compound; space group; theory; volume [Å3/atom]
orthorhombic TaTi2Cr4Mo; Pmmm, No. 47; N12; 13.6